clean α-Al2O3(0001) slab, Si atom (bonded to 3 O of the surface) of reacted SiCl2 (split into Si (on O) and 2 × Cl (on Al)), coverage 0.73 per nm²
functional: r2SCAN+rVV10
remark: other products may be lower
shortest Si–O_surf bond distance: 1.81 angstrom
d_max(Si–O) to the surface: 1.89 angstrom
height above the topmost non-hydrogen atom of the adsorbate-free surface: 1.1 angstrom